First-principles data

* chalcopyrite magnesium silicon phosphide: HSE06+D3 formation energy from the elements -0.49 eV per atom
* orthorhombic NdRhCu (space group Pnma): r2SCAN meta-GGA formation energy from the elements -0.45 eV per atom
* tetragonal BaSn2P2 (space group P42mc): r2SCAN meta-GGA formation energy from the elements -0.55 eV per atom
* orthorhombic K2ZrSe3 (space group Cmc21): r2SCAN meta-GGA formation energy from the elements -1.58 eV per atom
* Ag6ZnIn2 (space group P42/mnm): r2SCAN meta-GGA formation energy from the elements -0.03 eV per atom
* CeMgAg (space group P-62m): r2SCAN meta-GGA formation energy from the elements -0.20 eV per atom
* trigonal KTiIO6 (space group P312): HSE06 hybrid DFT formation energy from the elements -1.53 eV per atom
* orthorhombic CuNiMnO4 (space group Imma): r2SCAN+U formation energy from the elements -1.37 eV per atom